Calculated properties

compound & case & theory & remark & Arrhenius activation energy of the reaction from the adsorbed state (250 °C) [eV] & log10 of the rate constant of the reaction from the adsorbed state in s⁻¹ (250 °C) & log10 of the reverse rate constant in s⁻¹ (250 °C) & log10 of the forward rate per site in s⁻¹, ignoring the reverse reaction (250 °C) \\
\hline
amorphous SiO$_2$ surface bearing 4.1 OH groups per nm² & reaction O-H* + Ru(tmm)(CO)3 → O-Ru(CO)3(tmm·H)* (Ru(tmm)(CO)3 = tricarbonyl(trimethylenemethane)ruthenium) at a full inhibitor layer of HCOOH (bound by HCOOH + OH* → CHO2* + H2O; 4.1 per nm²), less one molecule per cell,, 1.45 nm² supercell, gas pressure 10 Pa & transition-state theory on ωB97M-V//r²SCAN+rVV10 & not checked against measurements; one patch of a glass that a learned potential made; the slab has a lower form; with estimated vibrations & 1.20 & 0.3 & 4.2 & -8.0 \\